DFT results

transition-state theory on r2SCAN+rVV10 run on hydrogenated amorphous silicon carbonitride (SiCN:H) with 39% H (modelled as Si36N22C28H54), reaction Si-CH3 + CH3OH → Si-OCH3 + CH4 of one molecule with one Si-CH3 bond, at one 1.86 Å bond picked for a low product, with the attacked Si bonded to 1 H, 2 N and 1 C, and the leaving C to 3 H and 1 Si at angles of 105°, 107° and 120° to the bond (remark: not checked against measurements; the glass is a bond-switching model; no tunnelling or back reaction) finished: log10 of the prefactor in s⁻¹ (including the zero-point term, 900 °C) = 12.7